* MgGeN2 (P3m1): SevenNet-l3i5 (machine-learned potential) C44 53.61 GPa, Poisson's ratio (Voigt–Reuss–Hill average) 0.296, polycrystalline longitudinal sound velocity 7.268 km/s, transverse acoustic velocity vT in polycrystalline form 3.915 km/s, θD from elastic constants 563.6 K
* CoFePt2Ni4 (Pmmm), +1.6% biaxial strain in the (001) plane: DFT (LDA) d_max from Co to its first coordination shell 2.575 Å, strain perpendicular to the (001) plane -1.871 %